bare Si(100), with buckled dimers (p(2×2)), C atom (bonded to 3 H and C) of intact adsorbed EtCOOH, coverage 0.85 per nm² by r²SCAN on r²SCAN+rVV10 geometries → ground-state QTAIM charge of C 0.10 e, net Bader charge of the core-ionized carbon atom, core-hole charge included -1.09 e, extra electrons in the adsorbate's Bader volumes with the core hole relative to the ground state (overestimate of charge transfer) 0.18
α-cristobalite SiO2(101) with 4.9 single silanols per nm², C atom (in a molecule with no bond to the surface; bonded to 3 C and Ru; one of 3 alike) of intact adsorbed (2,4-dimethylpentadienyl)(ethylcyclopentadienyl)ruthenium, coverage 0.61 per nm² by r²SCAN on r²SCAN+rVV10 geometries → ground-state QTAIM charge of C -0.15 e, net Bader charge of the core-ionized carbon atom, core-hole charge included -1.19 e, extra electrons in the adsorbate's Bader volumes with the core hole relative to the ground state (overestimate of charge transfer) 0.06, range (max − min) of C 1s shifts over like atoms in the initial-state approximation 0.19 eV
Ru(0001), with a quarter layer of O in hcp hollows (2×2), C atom (in C8H13Pt; bonded to 3 C and Pt) of the adsorbed product of the step Pt(MeCp)Me3 → Pt(MeCp)Me2* + Me*, coverage 0.99 per nm² by r²SCAN on r²SCAN+rVV10 geometries (remark: the product may have lower forms) → ground-state QTAIM charge of C -0.08 e, net Bader charge of the core-ionized carbon atom, core-hole charge included -1.21 e, extra electrons in the adsorbate's Bader volumes with the core hole relative to the ground state (overestimate of charge transfer) 0.75
bare Mo(110), C atom (bonded to 2 H and 2 C; one of 2 alike) of intact adsorbed 3-hexyne, coverage 0.89 per nm² by r²SCAN on r²SCAN+rVV10 geometries → ground-state QTAIM charge of C 0.05 e, net Bader charge of the core-ionized carbon atom, core-hole charge included -1.07 e, extra electrons in the adsorbate's Bader volumes with the core hole relative to the ground state (overestimate of charge transfer) 0.61